Calculated properties

formula; space group; theory; result
CaPt2Al2; I4/mmm; r2SCAN; "hyperbolic bandwidth 0.00 eV; C* (CIE L*C*h) 14; CIELAB lightness 88; redness (a*) -4; color coordinate b* 14; lowest plasma energy ħω_p over all polarisations 4.89 eV"
SrTl3; Pm-3m; r2SCAN; "hyperbolic bandwidth 0.00 eV; C* (CIE L*C*h) 5; CIELAB lightness 94; redness (a*) 0.00; color coordinate b* 5; lowest plasma energy ħω_p over all polarisations 7.14 eV"
Li2SrHg; Fm-3m; r2SCAN; "hyperbolic bandwidth 0.00 eV; C* (CIE L*C*h) 20; CIELAB lightness 75; redness (a*) 4; color coordinate b* 20; lowest plasma energy ħω_p over all polarisations 4.31 eV"
rhodium ditelluride; Pnnm; r2SCAN; "hyperbolic bandwidth 0.00 eV; C* (CIE L*C*h) 8; CIELAB lightness 73; redness (a*) 0.00; color coordinate b* -8; lowest plasma energy ħω_p over all polarisations 3.74 eV"
SrCa7Pd2; C2/m; r2SCAN; "hyperbolic bandwidth 0.00 eV; C* (CIE L*C*h) 15; CIELAB lightness 86; redness (a*) -1; color coordinate b* 15; lowest plasma energy ħω_p over all polarisations 2.26 eV"
Li5Pt3Sb3; P3m1; r2SCAN; "hyperbolic bandwidth 0.44 eV; C* (CIE L*C*h) 14; CIELAB lightness 69; redness (a*) 11; color coordinate b* 9; lowest plasma energy ħω_p over all polarisations 0.63 eV"
LuMg2S3; C2/m; r2SCAN; "hyperbolic bandwidth 0.00 eV; C* (CIE L*C*h) 12; CIELAB lightness 42; redness (a*) 11; color coordinate b* 3; lowest plasma energy ħω_p over all polarisations 2.93 eV"
Sr4Mg3Hg; Im-3m; r2SCAN; "hyperbolic bandwidth 0.00 eV; C* (CIE L*C*h) 5; CIELAB lightness 83; redness (a*) -5; color coordinate b* 1; lowest plasma energy ħω_p over all polarisations 4.25 eV"
zirconium sulfocarbide MAX phase; -; r2SCAN+rVV10; "hyperbolic bandwidth 0.00 eV; C* (CIE L*C*h) 7; CIELAB lightness 73; redness (a*) 1; color coordinate b* 7; lowest plasma energy ħω_p over all polarisations 2.48 eV"
KNa2Li2Bi4; P4/mmm; r2SCAN+rVV10; "hyperbolic bandwidth 2.02 eV; C* (CIE L*C*h) 6; CIELAB lightness 88; redness (a*) -3; color coordinate b* 6; lowest plasma energy ħω_p over all polarisations 0.21 eV"
AcGaO; R-3m; r2SCAN+rVV10; "hyperbolic bandwidth 0.14 eV; C* (CIE L*C*h) 6; CIELAB lightness 64; redness (a*) -4; color coordinate b* -5; lowest plasma energy ħω_p over all polarisations 0.44 eV"
fluorite-type cobalt disilicide; Fm-3m; r2SCAN; "hyperbolic bandwidth 0.00 eV; C* (CIE L*C*h) 13; CIELAB lightness 57; redness (a*) 3; color coordinate b* -13; lowest plasma energy ħω_p over all polarisations 6.55 eV"
Sr3CaPt; Pm-3m; r2SCAN; "hyperbolic bandwidth 0.00 eV; C* (CIE L*C*h) 34; CIELAB lightness 85; redness (a*) -8; color coordinate b* 33; lowest plasma energy ħω_p over all polarisations 2.97 eV"
PtInAl; F-43m; r2SCAN; "hyperbolic bandwidth 0.00 eV; C* (CIE L*C*h) 46; CIELAB lightness 92; redness (a*) -9; color coordinate b* 45; lowest plasma energy ħω_p over all polarisations 8.11 eV"
Ca2AuIn; P4/mmm; r2SCAN; "hyperbolic bandwidth 0.00 eV; C* (CIE L*C*h) 12; CIELAB lightness 79; redness (a*) 5; color coordinate b* 11; lowest plasma energy ħω_p over all polarisations 4.83 eV"
CaGeB; P-6m2; r2SCAN; "hyperbolic bandwidth 0.11 eV; C* (CIE L*C*h) 5; CIELAB lightness 55; redness (a*) 2; color coordinate b* -4; lowest plasma energy ħω_p over all polarisations 4.05 eV"
Na2PtP; Cmcm; r2SCAN+rVV10; "hyperbolic bandwidth 0.14 eV; C* (CIE L*C*h) 6; CIELAB lightness 62; redness (a*) 6; color coordinate b* 3; lowest plasma energy ħω_p over all polarisations 1.42 eV"
TiPd3In2; P-3m1; r2SCAN; "hyperbolic bandwidth 0.00 eV; C* (CIE L*C*h) 10; CIELAB lightness 79; redness (a*) 6; color coordinate b* 8; lowest plasma energy ħω_p over all polarisations 2.44 eV"
Y6B7F6; C2/m; r2SCAN+rVV10; "hyperbolic bandwidth 0.25 eV; C* (CIE L*C*h) 6; CIELAB lightness 65; redness (a*) 3; color coordinate b* 5; lowest plasma energy ħω_p over all polarisations 0.75 eV"
NbAs; I41md; r2SCAN; "hyperbolic bandwidth 0.00 eV; C* (CIE L*C*h) 3; CIELAB lightness 75; redness (a*) 2; color coordinate b* 3; total solar absorptance of a smooth, flat surface 49 %"
TiS; P63/mmc; r2SCAN+rVV10; "hyperbolic bandwidth 0.00 eV; C* (CIE L*C*h) 3; CIELAB lightness 79; redness (a*) 0.00; color coordinate b* 3; lowest plasma energy ħω_p over all polarisations 3.37 eV"
CaCu5-type SrCu5; -; r2SCAN; "hyperbolic bandwidth 0.00 eV; C* (CIE L*C*h) 6; CIELAB lightness 82; redness (a*) 0.00; color coordinate b* 6; lowest plasma energy ħω_p over all polarisations 4.81 eV"
CaMgTl2; Fm-3m; r2SCAN; "hyperbolic bandwidth 0.00 eV; C* (CIE L*C*h) 29; CIELAB lightness 93; redness (a*) -6; color coordinate b* 29; lowest plasma energy ħω_p over all polarisations 5.40 eV"
Zr2SiAs3; P-4m2; r2SCAN+rVV10; "hyperbolic bandwidth 0.00 eV; C* (CIE L*C*h) 2; CIELAB lightness 75; redness (a*) 0.00; color coordinate b* -2; lowest plasma energy ħω_p over all polarisations 1.79 eV"
1T'-tantalum(IV) telluride; C2/m; r2SCAN+rVV10; "hyperbolic bandwidth 0.00 eV; C* (CIE L*C*h) 4; CIELAB lightness 69; redness (a*) 1; color coordinate b* 4; lowest plasma energy ħω_p over all polarisations 1.40 eV"
CaNi4B; P6/mmm; r2SCAN; "hyperbolic bandwidth 0.00 eV; C* (CIE L*C*h) 3; CIELAB lightness 80; redness (a*) 1; color coordinate b* 2; lowest plasma energy ħω_p over all polarisations 3.12 eV"
Y4CdTe3; Pm-3m; r2SCAN+rVV10; "hyperbolic bandwidth 0.00 eV; C* (CIE L*C*h) 2; CIELAB lightness 59; redness (a*) 2; color coordinate b* 0.00; lowest plasma energy ħω_p over all polarisations 2.78 eV"
YAcSe2; R3m; r2SCAN; "hyperbolic bandwidth 0.00 eV; C* (CIE L*C*h) 30; CIELAB lightness 65; redness (a*) 18; color coordinate b* 24; lowest plasma energy ħω_p over all polarisations 1.75 eV"
Sc2Rh6P; Fm-3m; r2SCAN; "hyperbolic bandwidth 0.00 eV; C* (CIE L*C*h) 8; CIELAB lightness 82; redness (a*) -2; color coordinate b* 8; lowest plasma energy ħω_p over all polarisations 4.30 eV"
BaPt; P6_3/mmc; r2SCAN; "hyperbolic bandwidth 0.18 eV; C* (CIE L*C*h) 6; CIELAB lightness 63; redness (a*) 3; color coordinate b* -5; lowest plasma energy ħω_p over all polarisations 2.23 eV"
CaPd2Si2; I4/mmm; r2SCAN; "hyperbolic bandwidth 0.00 eV; CIELAB lightness 81; lowest plasma energy ħω_p over all polarisations 5.19 eV; LSPR quality factor −ε′/ε″ (λ = 800 nm) 0.81; R at 800 nm 70 %; visible light transmittance of a film 10 nm thick 44 %"
PbCu2Te3; P21/m; r2SCAN; "hyperbolic bandwidth 0.29 eV; C* (CIE L*C*h) 6; CIELAB lightness 72; redness (a*) -4; color coordinate b* -5; lowest plasma energy ħω_p over all polarisations 1.35 eV"